| Compound | Space group | Theory | Remark | Result |
|---|---|---|---|---|
| triclinic lutetium silver oxide (Lu3AgO6) | P-1, no. 2 | HSE12 | doubtful | reciprocal of the direction-averaged inverse hole effective mass 1.267 m_0 |
| tetragonal Al2As2InP | I-4m2, no. 119 | MS2 | - | reciprocal of the direction-averaged inverse hole effective mass 0.259 m_0 |
| Ba2In2O5 | I-42m | GGA-PBEsol | - | reciprocal of the direction-averaged inverse hole effective mass 1.988 m_0; GH 31.82 GPa; polycrystalline Young's modulus (Hill) 86.11 GPa; C11 146.8 GPa; C12 61.88 GPa; C13 86.33 GPa |
| monoclinic strontium yttrium silver telluride (Sr2YAgTe4) | P2/m, no. 10 | GGA-PBEsol | doubtful: the gap is so narrow that the bands may be inverted | reciprocal of the direction-averaged inverse hole effective mass 0.375 m_0 |
| monoclinic S5SeSr6 | C2/m, no. 12 | GGA-PBEsol | - | reciprocal of the direction-averaged inverse hole effective mass 0.486 m_0; GH 33.56 GPa; polycrystalline Young's modulus (Hill) 82.76 GPa; Poisson's ratio (Voigt–Reuss–Hill average) 0.233; polycrystalline longitudinal elastic wave velocity vl 4.970 km/s |
| monoclinic ordered Rb0.5Cs0.5AgAuP | C2, no. 5 | r²SCAN | - | reciprocal of the direction-averaged inverse hole effective mass 0.354 m_0; maximum zone-centre phonon frequency ω_max of the modelled cell 426.5 cm-1; mixing enthalpy with respect to I-4m2 RbCsAu4P2 and I-4m2 RbCsAg4P2 -7.210 meV per atom |
| tetragonal gold bismuth tungsten oxide (AuBiW2O8) | I-4, no. 82 | r²SCAN | doubtful: two programs disagree under PBEsol | reciprocal of the direction-averaged inverse hole effective mass 5.151 m_0 |
| orthorhombic CuLuOS | Cmme, no. 67 | AM05 | - | reciprocal of the direction-averaged inverse hole effective mass 0.420 m_0 |
| Mg2CdZnO4 | R3m | r²SCAN-L | - | reciprocal of the direction-averaged inverse hole effective mass 1.207 m_0 |
| monoclinic ordered BaAl0.5Ga1.5Se4 | Pm, no. 6 | r²SCAN | - | reciprocal of the direction-averaged inverse hole effective mass 0.832 m_0; maximum zone-centre phonon frequency ω_max of the modelled cell 388.8 cm-1; mixing enthalpy with respect to Cccm BaGa2Se4 and Cccm BaAl2Se4 0.883 meV per atom |
| orthorhombic scandium lead tantalum oxide (ScPb2TaO6) | Amm2, no. 38 | LDA | - | reciprocal of the direction-averaged inverse hole effective mass 0.545 m_0 |
| Al2S2ClBr | Cm | TASK | doubtful | reciprocal of the direction-averaged inverse hole effective mass 1.333 m_0 |
| trigonal Cd2S2SnTe | P3m1, no. 156 | r²SCAN | - | reciprocal of the direction-averaged inverse hole effective mass 0.344 m_0 |
| monoclinic B4N3P | Pm, no. 6 | PBEsol+D3(BJ) | - | reciprocal of the direction-averaged inverse hole effective mass 0.298 m_0 |
| orthorhombic ordered Cs0.5Rb0.5O | Imm2, no. 44 | r²SCAN | - | reciprocal of the direction-averaged inverse hole effective mass 2.006 m_0 |
| monoclinic ordered Mg0.5Zn0.5Te0.25S0.75 | Cm, no. 8 | r²SCAN | doubtful | reciprocal of the direction-averaged inverse hole effective mass 0.480 m_0 |
| rhombohedral potassium indium chloride (K3InCl6) | R-3, no. 148 | GGA-PBEsol | doubtful | reciprocal of the direction-averaged inverse hole effective mass 5.094 m_0 |
| orthorhombic Al2K2Po3Te | Fmm2, no. 42 | GGA-PBEsol | - | reciprocal of the direction-averaged inverse hole effective mass 0.494 m_0; GH 12.36 GPa; polycrystalline Young's modulus (Hill) 30.72 GPa; maximum zone-centre phonon frequency ω_max of the modelled cell 310.6 cm-1; Poisson's ratio (Voigt–Reuss–Hill average) 0.243; polycrystalline longitudinal elastic wave velocity vl 2.550 km/s |
| orthorhombic Cl2Cu2I2Zn | Cmm2, no. 35 | MS-B86bl | - | reciprocal of the direction-averaged inverse hole effective mass 1.044 m_0; mixing enthalpy with respect to P-42m Cu2ZnI4 and P-42m Cu2ZnCl4 10.23 meV per atom |
| trigonal Ba-Ca-Bi compound BaCa2Bi2 | P-3m1, no. 164 | PBEsol+D3(BJ) | - | reciprocal of the direction-averaged inverse hole effective mass 0.334 m_0; GH 16.64 GPa; polycrystalline Young's modulus (Hill) 42.60 GPa; C11 56.37 GPa; C12 25.97 GPa; C13 24.93 GPa |
| cubic AsBaO6SrY | F-43m, no. 216 | r²SCAN+D3(BJ)-ATM | doubtful | reciprocal of the direction-averaged inverse hole effective mass 1.414 m_0 |
| HgZn3SSe3 | Cm | GLLB-SC | - | reciprocal of the direction-averaged inverse hole effective mass 0.253 m_0 |
| trigonal lithium yttrium telluride (LiYTe2) | P-3m1, no. 164 | r²SCAN | - | reciprocal of the direction-averaged inverse hole effective mass 0.346 m_0 |
| rhombohedral BaBrCaSb | R-3m, no. 166 | r²SCAN | doubtful | reciprocal of the direction-averaged inverse hole effective mass 1.993 m_0 |